Computed values

PBE gives a (112̄0)-oriented surface of gallium aluminum oxide GaAlO₃ (R3̄, no. 148) (7.4 Å film) a surface energy per unit area of 1.5 J/m2.
PBE+D3(BJ) predicts that GaAlAsBi(112̄0) (R3m, no. 160) (10.8 Å film) has a surface energy per unit area of 0.6 J/m2.
PBE gives B1 LiCl(001) (5.1 Å film) (remark: doubtful: it includes the strain energy of another functional's geometry) a surface energy per unit area of 0.1 J/m2.
PET-OMat-S (machine-learned potential) predicts that MoGeSi(100) (I4mm, no. 107) (4.9 Å film) has a surface energy per unit area of 2.0 J/m2.
SevenNet-l3i5+D3(BJ) (machine-learned potential) predicts that ordered Mg₀.₅Zn₀.₅O(112̄0) (P3m1, no. 156) (8.2 Å film) has a surface energy per unit area of 1.4 J/m2.
r2SCAN gives a (010)-oriented surface of scandium aluminum gallium nitride Sc₄AlGaN₆ (C2/m, no. 12) (4.6 Å film) a surface energy per unit area of 3.2 J/m2.
r2SCAN predicts that Li₂SiO₃(110) (Cmc2₁, no. 36) (4.7 Å film) has a surface energy per unit area of 1.1 J/m2.
revPBE predicts that zinc-blende BP(110) (F4̄3m, no. 216) (8.0 Å film) (remark: doubtful: it includes the strain energy of another functional's geometry) has a surface energy per unit area of 1.8 J/m2.
PBE predicts that NbWGe₂Si₂(010) (Amm2, no. 38) (9.4 Å film) has a surface energy per unit area of 1.9 J/m2.
PBEsol gives a (101)-oriented surface of barium iron phosphide BaFe₂P₂ (I4/mmm, no. 139) (3.6 Å film) (remark: doubtful) a surface energy per unit area of 1.6 J/m2.
PET-OMat-S (machine-learned potential) gives GeSi₄C(112̄0) (P3m1, no. 156) (5.4 Å film) a surface energy per unit area of 0.7 J/m2.
PBEsol gives the (001) surface of GeSiN2O (P21) (4.8 Å film) a surface energy per unit area of 1.5 J/m2.
PBE gives WSiC₂(112̄0) (P6₃mc, no. 186) (6.2 Å film) a surface energy per unit area of 1.9 J/m2.
PBEsol predicts that the (0001) surface of h-MgO (P63/mmc) (8.5 Å film) (remark: doubtful: it includes the strain energy of another functional's geometry) has a surface energy per unit area of 0.9 J/m2. Experimentally, MgO (phase not stated) has a surface energy of 1.2 J/m² (single crystal, effective cleavage initiation energy, approximate mean, precracked and tested at 77 K, double-cantilever beam cleavage).
MACE-MPA-0+D3(BJ) (machine-learned potential) predicts that ilmenite LiNbO₃(0001) (14.2 Å film) has a surface energy per unit area of 0.7 J/m2.
r2SCAN gives a (100)-oriented surface of ruthenium silicide Ru₂Si (Pnma, no. 62) (5.2 Å film) a surface energy per unit area of 2.5 J/m2.
PBE+rVV10L predicts that WMoGeSi₃(010) (Amm2, no. 38) (4.6 Å film) (remark: doubtful: it includes the strain energy of another functional's geometry) has a surface energy per unit area of 2.3 J/m2.
PBEsol predicts that ordered Sn₀.₅Si₀.₅O₂(001) (P4̄2₁m, no. 113) (11.9 Å film) has a surface energy per unit area of 2.5 J/m2.
SevenNet-0 (machine-learned potential) predicts that a (110)-oriented surface of RuFe₂Ni intermetallic (P4/mmm, no. 123) (6.3 Å film) has a surface energy per unit area of 1.8 J/m2.
PBE gives monoclinic HfO₂(010) (7.8 Å film) (remark: doubtful: it includes the strain energy of another functional's geometry) a surface energy per unit area of 2.5 J/m2.
PBE predicts that CuGaAsBr(112̄0) (R3m, no. 160) (8.1 Å film) has a surface energy per unit area of 0.3 J/m2.
TPSS predicts that the (0001) surface of corundum-type In2O3 (R-3c) (9.7 Å film) (remark: doubtful: it includes the strain energy of another functional's geometry) has a surface energy per unit area of 1.2 J/m2.
PBEsol gives a (112̄0)-oriented surface of indium gallium antimonide In₂GaSb₃ (P3m1, no. 156) (6.8 Å film) a surface energy per unit area of 0.5 J/m2.
LDA gives the (11-20) surface of InGaNAs (R3m) (7.1 Å film) a surface energy per unit area of 0.1 J/m2.
PBE gives Fe₂SiP(010) (Pmc2₁, no. 26) (5.9 Å film) (remark: doubtful: it includes the strain energy of another functional's geometry) a surface energy per unit area of 3.4 J/m2.
MEAM (force field) gives the (110) surface of CoPd (Pmmm) (8.5 Å film) a surface energy per unit area of 1.7 J/m2.
CHGNet 0.3.0 (machine-learned potential) gives the (110) surface of CoAl3 (P4/mmm) (3.9 Å film) a surface energy per unit area of 1.0 J/m2.
LDA predicts that CdHgSSe(112̄0) (P3m1, no. 156) (4.2 Å film) has a surface energy per unit area of 0.3 J/m2.
PBEsol predicts that a (110)-oriented surface of barium silver antimonide Ba₂AgSb (Fm3̄m, no. 225) (8.7 Å film) has a surface energy per unit area of 0.5 J/m2.
SevenNet-l3i5 (machine-learned potential) predicts that InSb-I(110) (13.8 Å film) has a surface energy per unit area of 0.3 J/m2.
PBEsol+D3(BJ) predicts that cubic ZnSe(110) (6.0 Å film) has a surface energy per unit area of 0.8 J/m2. Experiment gives it a surface energy of 0.6 J/m² ((110) face, fracture energy, fracture experiments).
SevenNet-0 (machine-learned potential) predicts that a (010)-oriented surface of titanium vanadium oxide TiVO₄ (Cmmm, no. 65) (13.0 Å film) has a surface energy per unit area of 0.4 J/m2.